Computed values

Q: What does DFT-PBEsol give for ordered Sn0.5Ge0.25Si0.25 [R3m, no. 160] (at 1 GPa)?
A: The lattice constant a is 4.255 Å, the lattice constant c is 20.82 Å, the density is 5.160 g/cm³, the mean distance to the nearest neighbour is 2.497 Å, the shortest distance from Si to its first shell of neighbours is 2.387 Å and the longest distance from Si to its first shell of neighbours is 2.597 Å.